rev-vdW-DF2//r²SCAN+rVV10 gives the reaction O-H* + Ru(cymene)(chd) → O-Ru(chd)(cymene·H)* (Ru(cymene)(chd) = (1,3-cyclohexadiene)(p-cymene)ruthenium) at a full inhibitor layer of bis(dimethylamino)dimethylsilane (bound by SiMe2(NMe2)2 + H* → SiC4H12N* + C2H7N; 2.1 per nm²), less one molecule per cell, on amorphous SiO2 surface bearing 4.1 OH groups per nm² (1.45 nm² of surface per supercell) (remark: not checked against measurements; one patch of a glass that a learned potential made; the reference layer relaxed to a lower form; the slab has a lower form) a transition-state level, with the zero of energy at the separated reactants of 1.07 eV, a transition-state energy relative to the adsorbed state of 1.92 eV, an ETS(inhibited) − ETS(uninhibited), each at its best site of 0.80 eV and a reaction energy before product desorption, relative to the separated reactants of 0.40 eV.